{"formula": "a-In-Ga-O (cation ratio In:Ga = 1:5)", "case": "Ga atom (bonded to 5 O; 2.81 Å from the defect) at an O vacancy (charge +2; the missing O was bonded to 1 In and 2 Ga; nearest metals Ga at 2.2 Å, Ga at 2.4 Å, Ga at 2.8 Å, Ga at 2.8 Å and In at 2.9 Å)", "xc": "HSE06 on r2SCAN geometries", "remark": "such values missed their lab check; a learned potential made the glass", "nuclear quadrupole coupling constant C_Q of ⁷¹Ga [MHz]": 9.9}
{"formula": "clean InAs(001)-(2×4)β2", "case": "reaction H2O(g) → OH* + H* (dissociative adsorption; OH goes to the In atom and H to the As atom) at a threefold atom at the trench's edge and the dimer atom that it bears (bare In and bare As), 2.96 nm² cell", "xc": "RPBE//r2SCAN+rVV10", "remark": "r2SCAN+rVV10 missed its lab check on barriers", "transition-state energy relative to the adsorbed state [eV]": 1.29, "TS energy vs. separated reactants [eV]": 1.00, "ΔE‡_rev [eV]": 0.76}
{"formula": "RuTi", "sg": "Pm-3m, no. 221", "case": "lithium diffusion by exchange with a vacancy, on Ti's site, paired with a vacancy of Ti", "xc": "r²SCAN", "remark": "not checked against measurements; an upper bound; activation energies built on it missed their lab check", "activation energy for migration in three dimensions [eV]": 2.67, "highest saddle-point energy for solute jumps, relative to the most stable solute–vacancy pair [eV]": 1.45}
{"formula": "hydroxylated m-HfO2(-111) (2.3 terminal OH and 2.3 μ-OH per nm²)", "case": "band of the O-H stretch of hydrogen-bonded OH bonded to two Hf (the higher in wavenumber of 2 such; one mode per cell) at the reacting site after the step O-H* + O-Hf(OH)3* → (O)2Hf(OH)2* + H2O (earlier: HfCl4 binds at O-H and loses Cl as HCl, then H2O replaces the grafted group's Cl with OH, releasing HCl (three times)), 1.3 nm² cell", "xc": "r2SCAN+rVV10", "remark": "such values missed their lab check in r2SCAN+rVV10; the product may have lower forms", "harmonic normal-mode frequency [cm-1]": 3647, "harmonic frequency with H replaced by D [cm-1]": 2655}
{"formula": "4H-SiC", "case": "complex of aluminum incorporated on the silicon sublattice and vanadium incorporated on the silicon sublattice, 4H polytype, charge 0, on the Si site with 4 C at 1.89 to 1.90 Å and the Si site with 4 C at 1.88 to 1.89 Å, atom: C with 1 V at 1.88 Å, 2 Si at 1.88 Å and 1 Al at 2.03 Å, 1.9 Å from the defect", "xc": "r²SCAN", "C Bader charge q (ground state) [e]": -2.29, "defect-induced change in the Bader charge on carbon [e]": 0.44}
{"formula": "TiBr4 adsorbed on the Al-terminated Al3Ti(110) surface precovered with 17.1 Al atoms/nm²", "case": "1.4 nm² cell", "xc": "r2SCAN+rVV10//rev-vdW-DF2", "remark": "the same calculation in rev-vdW-DF2 missed its lab check on clean surfaces; may include the slab's own magnetism; the program warned about an electronic state; it binds differently on the clean surface", "change in adsorption energy relative to the clean surface (positive = weaker binding) [eV]": 1.80}
{"formula": "hexagonal La2O3", "case": "Co_i center", "xc": "HSE06", "remark": "a lower state may be missing; a charge may not be stable; a further charge may be stable; this method missed its lab check", "minimum stable charge state [e]": -3}
{"formula": "gas-phase reaction Mo(CO)5 + Si(OH)3(Si(OH)3) → Mo(Si(OH)3)2(CO)5", "case": "second reactant: a molecular model of an oxygen vacancy, which is an Si-Si bond; surface modeled: silica", "xc": "ωB97X-D3(BJ)", "entropy of reaction at 298 K and 1 bar [J/(mol K)]": -218.0, "ΔZPVE from reactants to products [kJ/mol]": 10.7}
{"formula": "wurtzite GaN", "sg": "P63mc, no. 186", "case": "Pt_Ga center, charge +1, spin 1, about Cs symmetry, nucleus: N with 3 Ga at 1.95 to 1.96 Å and 1 Pt at 2.11 Å, 2.11 Å from the atom with the most spin", "xc": "HSE06", "remark": "the ground state is unsure", "principal component of A(¹⁴N) with the smallest absolute value [MHz]": 9.89, "nitrogen-14 hyperfine interaction tensor eigenvalue with the middle absolute value [MHz]": 13.5, "largest-magnitude principal value of the ¹⁴N hyperfine tensor [MHz]": 32.0, "core-polarization correction to the ¹⁴N Fermi-contact hyperfine coupling [MHz]": -8.46}
{"formula": "Ir(111) surface with a 1/4 ML (2×2) oxygen overlayer in fcc hollow sites", "case": "surface O atom (bonded to 3 Ir, and to Ge of the adsorbate; 0.1 Å above the adsorbate-free surface's top heavy atom) beside intact adsorbed GeCl4, coverage 0.98 per nm²", "xc": "r2SCAN ΔSCF on r2SCAN+rVV10 geometries", "remark": "its lab check passed, but had no case like this; at best metastable, as a reacted form is lower", "O 1s core-level binding energy relative to EF (calibrated against one experimental peak) [eV]": 530.64}
{"formula": "c-In2O3", "case": "Ga_In–W_In, charge +3, on the In site with 6 O at 2.13 to 2.23 Å", "xc": "r²SCAN", "remark": "such values missed their lab check, which had only other elements", "initial-state ΔBE(In 3d) vs. defect-free crystal (single atom at r = 2.9 Å from defect center) [eV]": 1.24, "initial-state ΔBE(In 3d) vs. defect-free crystal (single atom at r = 3.1 Å from defect center) [eV]": 1.24, "initial-state ΔBE(In 3d) vs. defect-free crystal (single atom at r = 4.4 Å from defect center) [eV]": 0.77, "initial-state ΔBE(In 3d) vs. defect-free crystal (single atom at r = 4.5 Å from defect center) [eV]": 0.86, "initial-state ΔBE(In 3d) vs. defect-free crystal (single atom at r = 4.9 Å from defect center) [eV]": 0.67}
{"formula": "ZnInGaO4", "sg": "R3m", "case": "Sb on Ga's site, ordered model, neutral, 1e20 defects/cm³", "xc": "PBEsol (partly with r2SCAN force constants) + T-matrix and Boltzmann transport", "remark": "the same calculation in r2SCAN missed its lab check; the real, disordered material conducts heat much less well", "lattice contribution to the thermal conductivity in the c direction at room temperature [W/m-K]": 12.4}
{"formula": "SiH3CH3(ads) → SiH2CH3(ads) + H(ads) on Si-terminated NiSi2(111), PF3-precovered at 1.7 nm⁻²", "case": "1.15 nm² cell", "xc": "harmonic transition-state theory on r2SCAN+rVV10//rev-vdW-DF2", "remark": "the same calculation in rev-vdW-DF2 missed its lab check on clean surfaces' barriers", "decadic logarithm of the forward rate coefficient in s⁻¹ at 200 °C": 4.0, "decadic logarithm of the forward rate coefficient in s⁻¹ at 300 °C": 5.3, "decadic logarithm of the forward rate coefficient in s⁻¹ at 400 °C": 6.2, "log10(sr) at 300 °C, with sr the reactive sticking coefficient without blocking by the layer": -6.8}
{"formula": "ordered In0.25Al0.75P", "sg": "P-43m, no. 215", "case": "Pt_In center, an ordered alloy", "xc": "DD-RSH-CAM", "zero-phonon line energy E_ZPL for capture of a hole by the defect with charge -1 [eV]": 1.40, "lattice relaxation energy for hole capture by the -1 charge state [eV]": 0.29, "average phonon energy for hole capture in charge state -1 [meV]": 34, "HR factor S, lower limit (h⁺ capture, charge state -1)": 8.6, "classical barrier ΔEb for non-radiative hole capture in the -1 charge state [eV]": 1.06, "luminescence band maximum for radiative capture of a hole by the defect with charge -1 [eV]": 1.11}
{"formula": "ordered Hf0.5Zr0.5O2", "sg": "Pc, no. 7", "case": "C_O–N_O, polar orthorhombic phase, Hf and Zr in alternate (001) planes, charge -1, at a 4-fold site of O and a 3-fold site of O, C1 symmetry, atom: the defect's N, with 1 C, 2 Hf, 2 Zr and 1 O as neighbours", "xc": "r²SCAN", "largest wavenumber from the one-atom partial Hessian (rest of the lattice frozen) [cm-1]": 724, "Einstein wavenumber along the intermediate principal axis (all other atoms fixed) [cm-1]": 581, "single-atom vibrational frequency in the softest direction with all other atoms frozen [cm-1]": 513}
{"formula": "wurtzite AlN", "case": "C_N–Hf_Al, charge -1, spin 1/2, about Cs symmetry, nucleus: N with 4 Al at 1.85 to 1.91 Å, 3.6 Å from the atom with the most spin", "xc": "r2SCAN on HSE06 geometries", "remark": "in a test radical the isotropic part was over 25% off the all-electron value", "¹⁴N isotropic hyperfine coupling constant [MHz]": 41.8, "dipolar hyperfine coupling T of ¹⁴N (A∥ = A_iso + 2T) [MHz]": 2.48}